DFT results

According to DFT-r2SCAN, interstitial O in a stack of amorphous HfO2 and amorphous SiO2 between TiN(001) electrodes with 1.7 more O per nm² (4.2 Å from the electrode's outer plane at interface 1 (with the amorphous HfO2), in the amorphous HfO2, 8.6×10¹³ per cm²) (remark: one site in one model; the defect moves or rebonds away from this site; includes a wider rearrangement of the stack; only one void was searched; not checked against measurements) has a formation energy at the electrode's Fermi level (against O2 molecules) of -4.08 eV.
According to DFT-HSE06, an O vacancy in an m-HfO2(001) stack contacted on both sides by Ti3AlC(001) electrodes (4.1 Å from the electrode's outer plane at interface 1, in the monoclinic HfO2, at a site bonded to 4 Hf, 7.5×10¹³ per cm²) (remark: one site in one model; includes a false magnetism of the electrode; not checked against measurements) has a formation energy at the electrode's Fermi level (against O2 molecules) of 6.01 eV, a scavenging energy to move this site's O into the electrode (negative if favourable) (between the electrode's inner atoms) of 2.02 eV, a scavenging energy to move this site's O into the electrode (negative if favourable) (in a vacancy of C that the electrode already has) of 0.74 eV and an energy to move this site's O to the nearer interface (negative if favourable) of 0.65 eV.